First-principles data

Crystal; Symmetry; Case; Theory; Remark; Result
Gd3AlC; #221; -1.2% biaxial strain in the (001) plane; HSEsol; -; calculated bandgap energy 0.0 eV
CdHgSe2; #8; +1.5% biaxial strain in the (001) plane, other dimensions held; PET-MAD-S 1.6+D3(BJ) (machine-learned potential); without LO-TO splitting; highest phonon wavenumber at q = 0 (without LO–TO splitting) 177 cm-1